DFT results

SrMg2Bi2 (C2/m, no. 12) | r2SCAN+rVV10 | mean net atomic charge of Sr from Bader analysis: 1.45 e | mean net atomic charge of Mg from Bader analysis: 1.50 e | mean net atomic charge of Bi from Bader analysis: -2.23 e
orthorhombic Cu4O(AsO4)2 | r2SCAN+U | mean net atomic charge of Cu from Bader analysis: 1.28 e | mean net atomic charge of As from Bader analysis: 2.85 e | mean net atomic charge of O from Bader analysis: -1.20 e
C5H7N3O2S (P21/c) | r2SCAN+rVV10 | mean net atomic charge of C from Bader analysis: 0.49 e | mean net atomic charge of H from Bader analysis: 0.10 e | mean net atomic charge of O from Bader analysis: -0.53 e | mean net atomic charge of N from Bader analysis: -0.75 e | mean net atomic charge of S from Bader analysis: 0.20 e
C6H4N2S2 (P21/c) | r2SCAN+rVV10 | mean net atomic charge of C from Bader analysis: 0.25 e | mean net atomic charge of H from Bader analysis: 0.13 e | mean net atomic charge of N from Bader analysis: -1.28 e | mean net atomic charge of S from Bader analysis: 0.26 e
Zn2MoO4(TeO3) (P21, no. 4) | DFT (r2SCAN) | mean net atomic charge of Zn from Bader analysis: 1.42 e | mean net atomic charge of Mo from Bader analysis: 2.74 e | mean net atomic charge of Te from Bader analysis: 2.39 e | mean net atomic charge of O from Bader analysis: -1.14 e
V6Mo5Si (Immm, no. 71) | DFT (r2SCAN) | mean net atomic charge of V from Bader analysis: 0.70 e | mean net atomic charge of Mo from Bader analysis: -0.61 e | mean net atomic charge of Si from Bader analysis: -1.10 e
LiSrAgGeS4 (I-4, no. 82) | DFT (r2SCAN) | mean net atomic charge of Li from Bader analysis: 0.89 e | mean net atomic charge of Ag from Bader analysis: 0.40 e | mean net atomic charge of Sr from Bader analysis: 1.59 e | mean net atomic charge of Ge from Bader analysis: 1.45 e | mean net atomic charge of S from Bader analysis: -1.08 e
K3TbY2S6 (C2/m) | r2SCAN+rVV10 | mean net atomic charge of K from Bader analysis: 0.80 e | mean net atomic charge of Tb from Bader analysis: 1.96 e | mean net atomic charge of Y from Bader analysis: 2.04 e | mean net atomic charge of S from Bader analysis: -1.41 e
BiInTaO6 (P42nm, no. 102) | DFT (r2SCAN) | mean net atomic charge of Bi from Bader analysis: 2.27 e | mean net atomic charge of In from Bader analysis: 2.04 e | mean net atomic charge of Ta from Bader analysis: 3.03 e | mean net atomic charge of O from Bader analysis: -1.22 e
Y2PdGe3 (Fmmm, no. 69) | DFT (r2SCAN) | mean net atomic charge of Y from Bader analysis: 1.72 e | mean net atomic charge of Pd from Bader analysis: -1.13 e | mean net atomic charge of Ge from Bader analysis: -0.77 e
Sr2Cu5Zn5 (Pmmm, no. 47) | DFT (r2SCAN) | mean net atomic charge of Sr from Bader analysis: 1.33 e | mean net atomic charge of Cu from Bader analysis: -0.37 e | mean net atomic charge of Zn from Bader analysis: -0.16 e
Cs2AlTe3O12 (R-3m, no. 166) | DFT (r2SCAN) | mean net atomic charge of Cs from Bader analysis: 0.91 e | mean net atomic charge of Al from Bader analysis: 2.61 e | mean net atomic charge of Te from Bader analysis: 3.50 e | mean net atomic charge of O from Bader analysis: -1.24 e
Sc3ZrCo2 (Pmc21, no. 26) | DFT (r2SCAN) | mean net atomic charge of Sc from Bader analysis: 1.28 e | mean net atomic charge of Zr from Bader analysis: 0.99 e | mean net atomic charge of Co from Bader analysis: -2.42 e
MoAlB MAB phase (Cmcm) | DFT (r2SCAN) | mean net atomic charge of Mo from Bader analysis: -0.24 e | mean net atomic charge of Al from Bader analysis: 1.19 e | mean net atomic charge of B from Bader analysis: -0.95 e
In2Ga4O9 (P-3c1, no. 165) | DFT (r2SCAN) | mean net atomic charge of In from Bader analysis: 1.96 e | mean net atomic charge of Ga from Bader analysis: 1.99 e | mean net atomic charge of O from Bader analysis: -1.32 e
Nb(S2)(P2S6) (Cmce, no. 64) | r2SCAN+rVV10 | mean net atomic charge of Nb from Bader analysis: 1.73 e | mean net atomic charge of P from Bader analysis: 1.66 e | mean net atomic charge of S from Bader analysis: -0.63 e